Simulation summary

surface step CH₃N(C)CHCN(CH)CH₃* + O* → CH₃N(C)CHCN(C)CH₃* + OH* on the (0001) face of cobalt
functional: rev-vdW-DF2
remark: not checked against measurements
reaction energy (each species adsorbed separately): 0.00 eV

clean Ge(001)-(2×1) surface, reaction AsH3(g) → AsH2* + H* (dissociative adsorption; AsH2 goes to the Ga atom and H to the Ge atom) at the two atoms of one dimer (bare Ge and bare Ga), surface supercell of 2.56 nm²
functional: r2SCAN+rVV10
zero-point correction to the transition-state energy (relative to the separated reactants): -0.05 eV
zero-point correction to the reaction energy (from the separated reactants to the product): 0.03 eV